Cd2MgWO6 (P2_1/c, #14), lattice parameters set to Ca2MgWO6 values by HSE → median energy of the optical transitions 7.447 eV
orthorhombic CsPbBr3 (Pnma, #62) by MGGAC → median energy of the optical transitions 7.145 eV
NaF5 (I4_1/amd, #141), at 10 GPa by r²SCAN → median energy of the optical transitions 1.526 eV
YAlO2S (P4mm, #99) by r²SCAN → median energy of the optical transitions 8.405 eV
Y6ScGaN8 (P2/m) by GGA-PBEsol → median energy of the optical transitions 3.554 eV
alpha-SrAl2O4, biaxial ε∥ = -1.5%, (010) plane by TPSS → median energy of the optical transitions 11.03 eV, energy relative to the unstrained cell 3.219 meV/atom, mean in-plane stress, positive in tension -2.241 GPa
Ge3Si3C2 (Pmm2) by SCAN → median energy of the optical transitions 4.575 eV
MgCdGe2P3As (P1, #1) by r²SCAN → median energy of the optical transitions 4.188 eV
InGa6P4Sb3 (Cm, #8), +0.5% [010] uniaxial strain by r²SCAN → median energy of the optical transitions 3.816 eV, energy relative to the unstrained cell 0.164 meV/atom, uniaxial stress, positive in tension 0.523 GPa
As4Se2S3 (C2/c) by DFT-LDA → median energy of the optical transitions 3.285 eV
CsBrF6 (R-3m, #166) by GGA-PBEsol → median energy of the optical transitions 7.122 eV
GaGeP (P3m1) by OFR2 → median energy of the optical transitions 3.935 eV
BaLa2Nb2O9 (I4/mmm, #139) by r²SCAN → median energy of the optical transitions 7.995 eV
CdMg3S4 (Pmm2, #25) by GGA-PBEsol → median energy of the optical transitions 6.433 eV
Ag2HgGeS2Te2 (Aem2, #39) by r²SCAN → median energy of the optical transitions 3.566 eV
HgBrI (Cmc2_1, #36), at 4 GPa by DFT-LDA → median energy of the optical transitions 4.491 eV
CaAsO3 (R-3, #148) by HLE17 → median energy of the optical transitions 6.285 eV
cinnabar-type HgSe by DFT-LDA → median energy of the optical transitions 3.160 eV
Pb4GeS5 (I4, #79), biaxial ε∥ = -0.8%, (001) plane by r²SCAN → median energy of the optical transitions 3.235 eV, energy relative to the unstrained cell 1.650 meV/atom, mean in-plane stress, positive in tension -1.173 GPa
SrZnF4 (I41/a) by GGA-PBEsol → median energy of the optical transitions 12.92 eV
ScSeCl (Pmmn, #59) by r2SCAN+D3(BJ) → median energy of the optical transitions 5.190 eV
Sr2SH2 (P-3m1, #164), shear strain of +6.75% between the [1-100] and [0001] directions by GGA-PBEsol → median energy of the optical transitions 6.325 eV, energy relative to the unstrained cell 9.415 meV/atom, shear stress 2.186 GPa
LaIn2BiSe4 (P2/m, #10), +2.4% (010) biaxial strain, out-of-plane dimension fixed by r²SCAN → median energy of the optical transitions 3.146 eV, energy relative to the unstrained cell 8.642 meV/atom, mean in-plane stress, positive in tension 1.831 GPa
GeGaF5 (C2/c, #15), lattice parameters set to SnGaF5 values by r²SCAN → median energy of the optical transitions 9.268 eV